First-principles data

compound  symmetry  case  functional  result
rhombohedral LaAlO3  R-3c  N on O's site next to Si on Al's site, charge +1, C1 symmetry, atom: the defect's Si, with 5 O and 1 N as neighbours  r²SCAN  on-site force constant (stiffest axis, with all other atoms held) 28.8 eV/Å²; on-site force constant (middle axis, with all other atoms held) 22.7 eV/Å²; on-site force constant (softest axis, with all other atoms held) 20.0 eV/Å²
corundum (alumina)  -  (La$_\text{Al}$–C$_\text{Al}$) defect complex, charge +1, C1 symmetry, atom: the defect's C, with 3 O as neighbours  r²SCAN  on-site force constant (stiffest axis, with all other atoms held) 70.7 eV/Å²; on-site force constant (middle axis, with all other atoms held) 66.9 eV/Å²; on-site force constant (softest axis, with all other atoms held) 22.8 eV/Å²
HfZrO4  Pc  W on Hf's site next to interstitial H, polar orthorhombic phase, Hf and Zr in alternate (001) planes, charge -2, C1 symmetry, atom: the defect's H, with 1 W, 2 O, 1 Zr and 1 Hf as neighbours  r²SCAN  on-site force constant (stiffest axis, with all other atoms held) 14.4 eV/Å²; on-site force constant (middle axis, with all other atoms held) 6.40 eV/Å²; on-site force constant (softest axis, with all other atoms held) 2.12 eV/Å²; harmonic zero-point energy with H less that with D 73 meV
wurtzite GaN  P63mc  Be on Ga's site next to a vacancy of N, charge +2, Cs symmetry, atom: the defect's Be, with 3 N as neighbours  r²SCAN  on-site force constant (stiffest axis, with all other atoms held) 15.8 eV/Å²; on-site force constant (middle axis, with all other atoms held) 14.7 eV/Å²; on-site force constant (softest axis, with all other atoms held) 9.68 eV/Å²
HfSiO4  I41/amd  N on O's site next to a vacancy of O, charge +2, Cs symmetry, atom: the defect's N, with 1 Si and 2 Hf as neighbours  r²SCAN  on-site force constant (stiffest axis, with all other atoms held) 30.0 eV/Å²; on-site force constant (middle axis, with all other atoms held) 12.0 eV/Å²; on-site force constant (softest axis, with all other atoms held) 7.30 eV/Å²
sphalerite-type cadmium telluride  -  (H$_\text{i}$–V$_\text{Cd}$) defect complex, charge -1, C3v symmetry, atom: the defect's H, with 1 Te as neighbours  r²SCAN  on-site force constant (stiffest axis, with all other atoms held) 15.6 eV/Å²; on-site force constant (middle axis, with all other atoms held) 0.52 eV/Å²; on-site force constant (softest axis, with all other atoms held) 0.52 eV/Å²; harmonic zero-point energy with H less that with D 51 meV
wurtzite aluminum nitride  -  (Zr$_\text{Al}$–B$_\text{Al}$) defect complex, charge -1, Cs symmetry, atom: the defect's B, with 3 N as neighbours  r²SCAN  on-site force constant (stiffest axis, with all other atoms held) 37.1 eV/Å²; on-site force constant (middle axis, with all other atoms held) 25.7 eV/Å²; on-site force constant (softest axis, with all other atoms held) 12.6 eV/Å²
CuAu-I ordered InGaAs$_{2}$  #115  (V$_\text{As}$–S$_\text{As}$) defect complex, In and Ga in alternate (001) planes (the real alloy is mostly random), charge 0, C1 symmetry, atom: the defect's S, with 2 Ga and 1 In as neighbours  r²SCAN  on-site force constant (stiffest axis, with all other atoms held) 7.72 eV/Å²; on-site force constant (middle axis, with all other atoms held) 6.72 eV/Å²; on-site force constant (softest axis, with all other atoms held) 3.76 eV/Å²
m-zirconia  -  (N$_\text{O}$–C$_\text{O}$) defect complex, charge +3, at a 3-fold site of O, C1 symmetry, atom: the defect's N, with 1 C and 3 Zr as neighbours  r²SCAN  on-site force constant (stiffest axis, with all other atoms held) 104.1 eV/Å²; on-site force constant (middle axis, with all other atoms held) 7.36 eV/Å²; on-site force constant (softest axis, with all other atoms held) 6.23 eV/Å²